Calculations on MgYRh4Sb2 (space group R-3m) with MACE-MPA-0 (machine-learned potential) yield an elastic constant C44 of 25.67 GPa, a Poisson's ratio (Hill average) of 0.364, a longitudinal speed of sound in a polycrystal of 4.353 km/s, a transverse speed of sound in a polycrystal of 2.013 km/s and an elastic Debye temperature of 259.3 K.
Calculations on Y4PtZn2Al (space group R-3m) with PET-MAD-S 1.6 (machine-learned potential) yield an elastic constant C44 of 32.60 GPa, a Poisson's ratio (Hill average) of 0.294, a longitudinal speed of sound in a polycrystal of 4.168 km/s, a transverse speed of sound in a polycrystal of 2.250 km/s and an elastic Debye temperature of 265.6 K.